Crystal; Space group; Theory; Calculated E_gap [eV]
cubic KCdF3; Pm-3m; GW (G0W0@PBE); 6.1